DFT results

| formula | symmetry | method | remark | bulk modulus B_0 [GPa] |
|---|---|---|---|---|
| Cd3SbBr3 | Pm-3m | GGA-PBEsol | - | 47 |
| Cu₂HgGeS₂Se₂ | Fmm2, #42 | PET-MAD-S 1.6+D3(BJ) (machine-learned potential) | - | 66 |
| Mg₃Hf₃Zr | P6₃/m, #176 | GGA-PBEsol | - | 76 |
| FePt₆ | Immm, #71 | SevenNet-0 (machine-learned potential) | doubtful: it relaxed to a cell whose proportions differ from the given one's by over 8% | 222 |
| InAl₄AsPSb₃ | Cm, #8 | PET-MAD-S 1.6+D3(BJ) (machine-learned potential) | - | 58 |
| Ti₅Ru₄Ga | P4/mmm, #123 | GGA-PBEsol | - | 204 |
| CuAg3Cd2Ge2Se4Te4 | P1 | PET-MAD-S 1.6+D3(BJ) (machine-learned potential) | - | 47 |
| Tl₃SeF | P2₁/m, #11 | PET-MAD-S 1.6 (machine-learned potential) | - | 16 |
| ZrCu₆Ga₆ | Immm, #71 | GGA-PBEsol | - | 134 |
| In₄SiCS₂ | I-42m, #121 | r²SCAN | - | 69 |
| Nb₂AlW₁₂ | I4/m, #87 | SevenNet-l3i5 (machine-learned potential) | - | 283 |
| ZrRuIrAl | F-43m, #216 | SG4 | - | 225 |
| Co₄Ni₃ | Immm, #71 | EAM (force field) | - | 240 |
| HfTaGe | Pnma, #62 | MACE-MPA-0 (machine-learned potential) | - | 182 |
| SnSi7C8 | Pmm2 | PET-MAD-S 1.6 (machine-learned potential) | - | 199 |
| Cu₅Al₂Si | I4/mmm, #139 | GGA-PBEsol | - | 142 |
| Sr₄As₂ClBr | P2/m, #10 | r²SCAN | - | 31 |
| ordered AlP₀.₂As₀.₈ | Imm2, #44 | GGA-PBEsol | - | 75 |
| ordered Hg₀.₂₅Cd₀.₇₅S | Amm2, #38 | GGA-PBEsol | - | 61 |
| WPtNi₂ | I-4m2, #119 | GGA-PBEsol | - | 292 |
| Sr₄Ru₂CoNiSi₄ | I-42m, #121 | GGA-PBEsol | - | 37 |
| RuFeRhGa | F-43m, #216 | r²SCAN | - | 229 |
| Zr₂Au₂In | P4₂/mnm, #136 | MACE-MPA-0 (machine-learned potential) | - | 119 |
| NbW₂Mo | F-43m, #216 | MACE-MPA-0 (machine-learned potential) | - | 327 |
| Hf2RuZn | P4/mmm | PET-MAD-S 1.6 (machine-learned potential) | - | 137 |
| KAgCO₃ | Pcca, #54 | SevenNet-0+D3(BJ) (machine-learned potential) | - | 35 |
| HfSi₂ | P2₁/m, #11 | PET-OMAD-S (machine-learned potential) | - | 133 |
| B₂NP | R3m, #160 | PET-MAD-S 1.6 (machine-learned potential) | - | 226 |
| ordered Nb₀.₅Ta₀.₅W | Immm, #71 | r²SCAN | - | 250 |
| CdInGaGeN₄ | I-4, #82 | r²SCAN | - | 165 |
| ordered Ag₃In₀.₅Al₀.₅ | R-3, #148 | MACE-MPA-0 (machine-learned potential) | - | 70 |
| CoPdNi₄ | Cmmm, #65 | SevenNet-0 (machine-learned potential) | - | 234 |